DFT results

formula & symmetry & case & theory & result & observed \\
\hline
Cu$_{5}$LaSi & P2$_{1}$/m & - & r²SCAN & theoretical density 7.33 g/cm^3; E$_{hull}$ (compound itself excluded from the hull) 24 meV per atom; atomization energy per atom 4.28 eV/atom; density of states at the Fermi level 0.37 per eV per atom & - \\
Mg$_{2}$BiSe$_{3}$F & P4/mmm & - & r2SCAN+rVV10 & theoretical density 5.33 g/cm^3; E$_{hull}$ (compound itself excluded from the hull) 176 meV per atom; atomization energy per atom 3.61 eV/atom & - \\
Pt$_{8}$ReO$_{32}$PS$_{6}$ & P-4 & - & r²SCAN & theoretical density 6.15 g/cm^3; E$_{hull}$ (compound itself excluded from the hull) 30 meV per atom; atomization energy per atom 4.51 eV/atom & - \\
Mo$_{2}$HfO$_{6}$ & P4$_{2}$/mnm & - & r²SCAN & theoretical density 7.29 g/cm^3; E$_{hull}$ (compound itself excluded from the hull) 116 meV per atom; atomization energy per atom 6.41 eV/atom; density of states at the Fermi level 0.24 per eV per atom & - \\
ScFeZn$_{2}$O$_{5}$ & Pnma & - & r2SCAN+U & theoretical density 4.96 g/cm^3; E$_{hull}$ (compound itself excluded from the hull) 13 meV per atom & - \\
Ni$_{2}$Pb$_{2}$O$_{7}$ & Fd-3m & no spin & r²SCAN & theoretical density 8.82 g/cm^3; atomization energy per atom 4.06 eV/atom; density of states at the Fermi level 1.049 per eV per atom & - \\
Al$_{2}$NiSc & Cmcm & - & r²SCAN & theoretical density 4.16 g/cm^3; E$_{hull}$ (compound itself excluded from the hull) -51 meV per atom; atomization energy per atom 4.65 eV/atom; density of states at the Fermi level 0.40 per eV per atom & - \\
ruthenarsenite (ruthenium monoarsenide) & - & - & r2SCAN+rVV10 & theoretical density 9.70 g/cm^3; atomization energy per atom 5.20 eV/atom; density of states at the Fermi level 0.17 per eV per atom & - \\
Os$_{2}$Ta$_{3}$C$_{3}$ & I4/mmm & - & r²SCAN & theoretical density 16.57 g/cm^3; E$_{hull}$ (compound itself excluded from the hull) 117 meV per atom; atomization energy per atom 8.27 eV/atom; density of states at the Fermi level 0.38 per eV per atom & - \\
LiNbO3-type nickel titanium trioxide & - & - & r2SCAN+U & theoretical density 5.08 g/cm^3; E$_{hull}$ (compound itself excluded from the hull) 10 meV per atom & NiTiO3 (hexagonal, R-3): density = 5 g/cm³ (298 K) \\
Ti2RuO6 & Pmn21 & - & r²SCAN & theoretical density 5.17 g/cm^3; E$_{hull}$ (compound itself excluded from the hull) 21 meV per atom; atomization energy per atom 6.23 eV/atom; density of states at the Fermi level 0.16 per eV per atom & - \\
AgNa$_{2}$SiO$_{4}$ & P4/nmm & - & r²SCAN & theoretical density 3.57 g/cm^3; E$_{hull}$ (compound itself excluded from the hull) 133 meV per atom; atomization energy per atom 4.45 eV/atom & - \\
Ni2Pd16B3 & C2/m & - & r²SCAN & theoretical density 10.71 g/cm^3; E$_{hull}$ (compound itself excluded from the hull) 44 meV per atom; atomization energy per atom 4.60 eV/atom; density of states at the Fermi level 0.42 per eV per atom & - \\
InZn$_{4}$P$_{5}$ & P2$_{1}$/m & - & r2SCAN+rVV10 & theoretical density 4.49 g/cm^3; E$_{hull}$ (compound itself excluded from the hull) 38 meV per atom; atomization energy per atom 2.97 eV/atom & - \\
Ga$_{2}$Mn$_{3}$Ge & Amm2 & - & r²SCAN & theoretical density 6.43 g/cm^3; E$_{hull}$ (compound itself excluded from the hull) 120 meV per atom; atomization energy per atom 3.30 eV/atom; density of states at the Fermi level 0.41 per eV per atom & - \\
Y2CoTi2N5 & C2/m & - & r²SCAN & theoretical density 5.83 g/cm^3; E$_{hull}$ (compound itself excluded from the hull) 97 meV per atom; atomization energy per atom 6.13 eV/atom; density of states at the Fermi level 0.16 per eV per atom & - \\
Co5Ge & R32 & - & r²SCAN & theoretical density 9.18 g/cm^3; E$_{hull}$ (compound itself excluded from the hull) 70 meV per atom; atomization energy per atom 4.55 eV/atom; density of states at the Fermi level 0.96 per eV per atom & - \\
MnTiGe & P-62m & - & PBEsol & theoretical density 7.28 g/cm^3; E$_{hull}$ (compound itself excluded from the hull) -51 meV per atom; density of states at the Fermi level 0.38 per eV per atom & - \\
PtMnLi & P4/mmm & - & r²SCAN & theoretical density 9.87 g/cm^3; E$_{hull}$ (compound itself excluded from the hull) 96 meV per atom; atomization energy per atom 3.96 eV/atom; density of states at the Fermi level 0.36 per eV per atom & - \\
Ti$_{7}$Hf & P-6m2 & - & r²SCAN & theoretical density 5.94 g/cm^3; E$_{hull}$ (compound itself excluded from the hull) 40 meV per atom; atomization energy per atom 4.86 eV/atom; density of states at the Fermi level 0.82 per eV per atom & - \\
VCuRb$_{2}$O$_{4}$ & Pnma & - & r²SCAN & theoretical density 3.94 g/cm^3; E$_{hull}$ (compound itself excluded from the hull) 31 meV per atom; atomization energy per atom 4.74 eV/atom & - \\
La2SiO5 & C2/c & - & r²SCAN & theoretical density 5.19 g/cm^3; atomization energy per atom 6.92 eV/atom & - \\
V$_{4}$TaB$_{4}$ & I4/mmm & - & r²SCAN & theoretical density 7.67 g/cm^3; E$_{hull}$ (compound itself excluded from the hull) 175 meV per atom; atomization energy per atom 6.39 eV/atom; density of states at the Fermi level 0.30 per eV per atom & - \\
TaMnN$_{2}$ & Cm & - & r²SCAN & theoretical density 10.59 g/cm^3; E$_{hull}$ (compound itself excluded from the hull) 80 meV per atom; atomization energy per atom 6.12 eV/atom; density of states at the Fermi level 0.08 per eV per atom & - \\